compound & symmetry & functional & result \\
\hline
KNpSnBr$_6$ & P$\bar{3}$1c, no. 163 & r2SCAN+U & NN Np–Br separation 2.91 Å; NN Sn–Br separation 2.99 Å; NN K–Br separation 3.32 Å \\
Ca$_2$Al$_2$Ge$_3$ & C2/m, no. 12 & r²SCAN & second-order elastic constant C$_{46}$ -3.6 GPa \\